A native Sc interstitial in Al$_{2}$Sc (Fd$\bar{3}$m) (one host Al atom pushed out of its lattice position) was studied in LAK + defect scattering theory (remark: not checked against measurements; less reliable, as a host atom has left its site), where its residual resistivity in the dilute limit equals 46.2 μΩ cm per at.%. Within B2GP-PLYP-D3(BJ)//ωB97X-D3(BJ), the reaction SiF$_{2}$ClI(g) + e⁻ → SiF$_{2}$Cl⁻(g) + I(g) (remark: not checked against measurements) is found to have a thermochemical threshold energy at 0 K of 0.70 eV. Within DFT (PBEsol), the band of the twist of SiH2 bonded to two Si (mixed with the rock of SiH3 bonded to Si; one mode per cell) at the reacting site before the step Si2H5* → SiH* + SiH4(g) (at two bonded surface atoms (Si-Si2H5 and Si-H)) on otherwise H-covered Si(110) (1.3 nm² cell) (remark: not checked against measurements) is found to have an infrared intensity (per cell, field normal to the surface) of 5.2 km/mol. Within r2SCAN+rVV10, a C atom (bonded to H, N and 2 C; one of 4 alike) of gaseous bis(N,N'-diisopropylacetamidinato)magnesium (Mg(iPr-amd)2) (isolated gas-phase molecule) is found to have a bond length C-H of 1.10 Å, a bond length C-N of 1.45 Å, a shortest bond length C-C of 1.52 Å and a longest bond length C-C of 1.53 Å.